At the r2SCAN on HSE06 geometries level, the Ag$_{\mathrm{Ga}}$ defect in IGZO (#10) (Ga and Zn ordered in rows, charge +1, spin 1/2, about Cs symmetry, nucleus: Zn with 4 O at 1.95 to 1.99 Å, 1.99 Å from the atom with the most spin, mean of 2 alike) shows a zinc-67 nuclear quadrupole coupling constant (NQCC) of 9.80 MHz and a Voronoi atomic spin population ρ of 0.020 electrons.
According to PBEsol on HSE06 geometries, the V$_{\mathrm{Zn}}$-Si$_{\mathrm{Zn}}$ complex in wurtzite zinc oxide (#186) (charge +2, spin 1, about Cs symmetry, nucleus: Zn with 4 O at 1.94 to 2.00 Å, 2.0 Å from the atom with the most spin, mean of 2 alike, the higher in isotropic coupling's size of 2 such) has a zinc-67 nuclear quadrupole coupling constant (NQCC) of 11.5 MHz and a Voronoi atomic spin population ρ of 0.019 electrons.